Computed values

- intermediate in the aqueous cleavage of the Si-C bond of SiH-CH2 at a corner of the cage Si4(CH2)6, whose other corners bear H (a cluster model of SiC) by OH⁻, 3 further explicit waters, etchant at 1 mol/L, direct path with no adduct; at this point: with the bond broken and a new group on the center: B3LYP-D4/C-PCM Si-C distance (bond to the leaving group) 4.216 Å, Si-O distance (new bond) 1.679 Å, angle between the new bond and the bond to the leaving group 160 degrees
- WS2, W primary knock-on atom (PKA), 2H polytype (6 S neighbours), 150-atom box at 0 K on the r2SCAN+rVV10 lattice, knock-on aimed ~3° off one bond and away from its partner, 42° from head-on at a bonded neighbour, 47° from the c axis, clearing the S atom 3.8 Å ahead by 1.3 Å: r²SCAN molecular dynamics greatest kinetic energy of any other atom (after a recoil of 6.91 eV) 0.8 eV, greatest kinetic energy of any other atom (after a recoil of 11.9 eV) 2.2 eV, greatest kinetic energy of any other atom (after a recoil of 14.3 eV) 2.0 eV, greatest kinetic energy of any other atom (after a recoil of 17.2 eV) 2.8 eV, greatest kinetic energy of any other atom (after a recoil of 18.8 eV) 2.6 eV, greatest kinetic energy of any other atom (after a recoil of 20.6 eV) 2.3 eV
- Ta2AlC (P63/mmc), vacancy-assisted iron migration, occupying the Al lattice site, associated with a missing Al atom: PBEsol on r²SCAN geometries (remark: not checked against measurements; activation energies built on it missed their lab check) migration barrier (within the (001) plane) 0.82 eV, top of the highest hop in which the guest moves (above the lowest guest-vacancy pair) 0.82 eV
- cubic BAs (F-43m), Hf on B's site, charge -1, Hf relaxed off the site, like an interstitial beside a vacancy, no free-carrier scattering, 1e20 defects/cm³: HSE06 (partly with r²SCAN force constants) + T-matrix and Boltzmann transport (remark: the same calculation in r2SCAN missed its lab check on dopants that give free carriers; may not be converged in the phonon mesh; rough, as its electronic state depends on the k-points; rough, as a distortion around the defect is nearly unstable) reduction of the lattice thermal conductivity at 300 K 97 %, added thermal resistivity at 300 K 19 m K/kW
- monoclinic ZrO2, Mn_Zr, charge 0, spin 3/2, about C1 symmetry, nucleus: O with 1 Mn at 1.85 Å and 2 Zr at 2.10 Å, 1.85 Å from the atom with the most spin: HSE06 net p spin on the atom (in its PAW sphere) -0.055 electrons
- hydroxylated m-HfO2(001) at a bridging OH coverage of 7.6 nm⁻², Hf atom (bonded to 4 N, and to 2 O of the surface) of intact adsorbed Hf(NMe2)4, at a coverage of 0.95/nm²: r²SCAN on r²SCAN+rVV10 geometries (remark: at best metastable, as a reacted form is lower) Bader charge of Hf (ground state) 2.47 e, Bader charge of Hf (with the core hole, counting its charge) 2.48 e, adsorbate's gain of Bader electrons with the core hole (which overstates the charge transfer) 0.25
- the reaction cyclo[CCCH2CHCHCHCHCH2]* → cyclo[CCCH2CHCHCHCHCH]* + H* on Al/Cu-terminated θ-CuAl2(101): harmonic transition-state theory on RPBE//rev-vdW-DF2 log10 of the forward rate constant in s⁻¹ (200 °C) 3.9, log10 of the forward rate constant in s⁻¹ (300 °C) 5.7, log10 of the forward rate constant in s⁻¹ (400 °C) 6.9, log10 of the backward rate constant in s⁻¹ (300 °C, per site at unit coverages) 0.9
- wurtzite ZnO(10-10) face after fluorination to 11.9 F atoms per nm², Cl atom (bonded to 2 Zn of the surface) of reacted TaCl5 (split into Cl4Ta (on F, O and Zn) and Cl (on Zn)), at a coverage of 0.75/nm²: PBEsol ΔSCF on r²SCAN+rVV10 geometries (remark: not checked against measurements; the surface is metastable, as it has a lower form; other products may be lower) core-level Cl 2p3/2 binding-energy shift (relative to Cl bonded to Ta in gaseous TaCl5, a mean over 5 such atoms) -0.59 eV